Simulation summary

Compound  Space group  Theory  Heat of formation [eV atom⁻¹]
NbW3S8  P-6m2, No. 187  PBE+D3(BJ)  -0.99